First-principles data

| Crystal | System | Method | Remark | Result |
|---|---|---|---|---|
| initially bare amorphous InGaZnO4, after adsorbing 12.0 H per nm² | 1.16 nm² cell | r2SCAN+rVV10 | a rebuilt layer, which a real surface needn't reach; one patch of a glass that a learned potential made | mean Bader charge before modification of surface O bonded to 1 H of the added atoms -1.27 e; mean Bader charge of surface O bonded to 1 added H, after modification -1.28 e; mean length of the intact back bonds to Ga, Zn before the modification (surface O bonded to 1 H of the added atoms) 1.872 Å; mean length of the intact back bonds to Ga, Zn after the modification (surface O bonded to 1 H of the added atoms) 1.954 Å |
| (0001) face of low quartz (SiO2), initially adsorbate-free and closed by Si–O–Si linkages, with HF adsorbed to an areal density of 0.7 nm⁻² | 1.44 nm² cell | r2SCAN+rVV10 | a rebuilt layer, which a real surface needn't reach | mean Bader charge before modification of surface Si bonded to 1 F of the added atoms 3.35 e; mean Bader charge of surface Si bonded to 1 added F, after modification 3.37 e; avg. Si-O back bond length, surface before modification, intact bonds, surface Si with 1 added F 1.607 Å; avg. Si-O back bond length, modified surface, intact bonds, surface Si with 1 added F 1.606 Å |
| Si(100)(2×1)-Cl (one Cl atop each dimer atom) with 6.8 F per nm² substituted for Cl | 1.18 nm² cell | r2SCAN+rVV10 | - | mean Bader charge before modification of surface Si bonded to 1 F of the added atoms 0.74 e; mean Bader charge of surface Si bonded to 1 added F, after modification 0.89 e; initial mean bond distance to back-bonded Si neighbors, intact bonds, for surface Si that takes up 1 added F 2.377 Å; mean bond distance from surface Si carrying 1 added F to its back-bonded Si neighbours, intact bonds, after modification 2.377 Å |
| surface obtained from bare amorphous HfO2 by removing 5.0 O per nm² and filling the vacated sites with S | 1.20 nm² cell | r2SCAN+rVV10 | a rebuilt layer, which a real surface needn't reach; one patch of a glass that a learned potential made | mean Bader charge before modification of surface Hf bonded to 1 S of the added atoms 2.67 e; mean Bader charge of surface Hf bonded to 1 added S, after modification 2.59 e; avg. Hf-O back bond length, surface before modification, intact bonds, surface Hf with 1 added S 2.130 Å; avg. Hf-O back bond length, modified surface, intact bonds, surface Hf with 1 added S 2.128 Å |
| NiAl(110) surface carrying 13.0 adsorbed oxygen atoms per nm², with no adsorbates beforehand | 0.92 nm² cell | r2SCAN+rVV10 | a rebuilt layer, which a real surface needn't reach; r2SCAN+rVV10's magnetism here may be an artefact | mean Bader charge before modification of surface Ni bonded to 1 O of the added atoms -1.81 e; mean Bader charge of surface Ni bonded to 1 added O, after modification 0.06 e; avg. Ni-Al back bond length, surface before modification, intact bonds, surface Ni with 1 added O 2.481 Å; avg. Ni-Al back bond length, modified surface, intact bonds, surface Ni with 1 added O 2.713 Å |
| initially bare NiSi(010), in the setting Pnma, whose b is the shortest axis, after adsorbing 10.6 I per nm² | 1.13 nm² cell | r2SCAN+rVV10 | a rebuilt layer, which a real surface needn't reach; the starting surface has a lower form | mean Bader charge before modification of surface Ni bonded to 1 I of the added atoms -0.41 e; mean Bader charge of surface Ni bonded to 1 added I, after modification -0.44 e; avg. Ni-Si back bond length, surface before modification, intact bonds, surface Ni with 1 added I 2.296 Å; avg. Ni-Si back bond length, modified surface, intact bonds, surface Ni with 1 added I 2.238 Å |
| monolayer MoS2 with 5.7 O per nm² adsorbed | 1.40 nm² cell | r2SCAN+rVV10 | a rebuilt layer, which a real surface needn't reach | initial mean Bader charge on lifted surface S with 4 bonds to added O -0.66 e; mean Bader charge after the modification, lifted surface S bonded to 4 O of the added atoms 3.98 e |
| TiN(100) surface carrying 11.2 adsorbed hydrogen atoms per nm², with no adsorbates beforehand | 0.71 nm² cell | r2SCAN+rVV10 | a rebuilt layer, which a real surface needn't reach | mean Bader charge before modification of surface Ti bonded to 1 H of the added atoms 1.82 e; mean Bader charge of surface Ti bonded to 1 added H, after modification 1.72 e; avg. Ti-N back bond length, surface before modification, intact bonds, surface Ti with 1 added H 2.096 Å; avg. Ti-N back bond length, modified surface, intact bonds, surface Ti with 1 added H 2.087 Å |
| restructured bare (010) surface of β-Ga2O3 following adsorption of 0.7 molecules of HF per square nanometer | 1.37 nm² cell | r2SCAN+rVV10 | a rebuilt layer, which a real surface needn't reach | mean Bader charge before modification of surface O bonded to 1 H of the added atoms -1.32 e; mean Bader charge of surface O bonded to 1 added H, after modification -1.32 e; avg. O-Ga back bond length, surface before modification, intact bonds, surface O with 1 added H 1.848 Å; avg. O-Ga back bond length, modified surface, intact bonds, surface O with 1 added H 1.884 Å |
| Cu(110) + 8.4 S/nm² (adsorbed on the bare surface) | 0.72 nm² cell | r2SCAN+rVV10 | a rebuilt layer, which a real surface needn't reach | initial mean Bader charge on lifted surface Cu with 3 bonds to added S 0.00 e; mean Bader charge after the modification, lifted surface Cu bonded to 3 S of the added atoms 0.51 e |
| Si0.5Ge0.5(100), with OH on each dimer's Si and H on its Ge, on alternate sides of the row, after replacing 3.3 OH per nm² by Cl | 1.23 nm² cell | r2SCAN+rVV10 | one random arrangement of the alloy | mean Bader charge before modification of surface Si bonded to 1 Cl of the added atoms 1.08 e; mean Bader charge of surface Si bonded to 1 added Cl, after modification 0.85 e; mean bond length before surface modification of the Si–Ge and Si–Si backbonds that stay unbroken (surface Si that binds 1 of the added Cl atoms) 2.403 Å; mean back-bond length after the modification step for surface silicon bearing 1 added Cl (intact bonds to germanium and silicon only) 2.400 Å |
| HBr/MgO(100) (5.7 molecules nm⁻² adsorbed on the clean surface) | 1.41 nm² cell | r2SCAN+rVV10 | a rebuilt layer, which a real surface needn't reach | initial mean Bader charge on lifted surface Mg with 3 bonds to added Br 1.74 e; mean Bader charge after the modification, lifted surface Mg bonded to 3 Br of the added atoms 1.69 e |
| a rearranged form of amorphous Al2O3 with F, after adsorbing 3.6 HF per nm² | 1.11 nm² cell | r2SCAN+rVV10 | a rebuilt layer, which a real surface needn't reach; one patch of a glass that a learned potential made | mean Bader charge before modification of surface Al bonded to 2 F of the added atoms 2.59 e; mean Bader charge of surface Al bonded to 2 added F, after modification 2.62 e; ⟨d⟩ before modification (intact back bonds to F and O, surface Al receiving 2 added F) 1.833 Å; average length of intact back bonds to F and O after modification, for surface Al bonded to 2 added F 1.778 Å |
| Al(110) + 13.3 Br/nm² (adsorbed on the bare surface) | 0.90 nm² cell | r2SCAN+rVV10 | a rebuilt layer, which a real surface needn't reach | initial mean Bader charge on lifted surface Al with 4 bonds to added Br -0.07 e; mean Bader charge after the modification, lifted surface Al bonded to 4 Br of the added atoms 2.37 e |
| AlN(10-10), with one OH on each top Al and one H on each top N, after adsorbing 4.3 HCl per nm² | 0.93 nm² cell | r2SCAN+rVV10 | a rebuilt layer, which a real surface needn't reach; the starting surface has a lower form | initial mean Bader charge on lifted surface Al with 1 bonds to added Cl 2.52 e; mean Bader charge after the modification, lifted surface Al bonded to 1 Cl of the added atoms 2.56 e |
| initially bare Ge(100), with buckled dimers (p(2×2)), after adsorbing 6.3 HF per nm² | 1.28 nm² cell | r2SCAN+rVV10 | a rebuilt layer, which a real surface needn't reach | mean Bader charge before modification of surface Ge bonded to 1 H of the added atoms 0.07 e; mean Bader charge of surface Ge bonded to 1 added H, after modification 0.35 e; initial mean bond distance to back-bonded Ge neighbors, intact bonds, for surface Ge that takes up 1 added H 2.506 Å; mean bond distance from surface Ge carrying 1 added H to its back-bonded Ge neighbours, intact bonds, after modification 2.456 Å |